Computed values

Compound & System & Method & Remark & Photon energy of the 5th of 6 absorption maxima at the oxygen K edge [eV] & Photon energy of the 6th of 6 absorption maxima at the oxygen K edge [eV] \\
\hline
amorphous InGaZnO_x (In/Ga/Zn molar ratio 5/1/6) & O atom (neighbours Zn at 1.96 Å (which has 5 O), In at 2.09 Å (5 O), In at 2.14 Å (5 O), In at 2.40 Å (6 O)), defect-free, quenched sample 7, rearranged to a lower-energy structure, broadened by 1 eV, energy axis aligned to the experimental ZnO peak & r²SCAN with half a core hole & such values missed their lab check; a learned potential made the glass & 543.5 & 546.5 \\